At the WC level, MnPtO3 in R3c (remark: doubtful: it includes the strain energy of another functional's geometry) shows an enthalpy of formation of -0.89 eV atom⁻¹.

According to AM05, rock-salt YSb in Fm-3m has an enthalpy of formation of -1.21 eV atom⁻¹. Experiment gives it a formation enthalpy of -53 kcal/mol (NaCl type).

At the GGA-PBEsol level, Ca2TiPbO6 in P4/mmm shows an enthalpy of formation of -2.33 eV atom⁻¹.

At the DFT-LDA level, Al4Br7 in R-3m shows an enthalpy of formation of -1.00 eV atom⁻¹.

According to PBE+D3, MgCdZnS3 in P3m1 has an enthalpy of formation of -1.01 eV atom⁻¹.

At the DFT-LDA level, Sn2Re2SeTe7 in P3m1 (remark: doubtful: it includes the strain energy of another functional's geometry) shows an enthalpy of formation of 0.17 eV atom⁻¹.

According to GGA-PBE, Cr3Fe2NiC in Fd-3m has an enthalpy of formation of 0.11 eV atom⁻¹.

According to PBE+U, Zn2Cr2Ta2O9 in C2 has an enthalpy of formation of -2.51 eV atom⁻¹.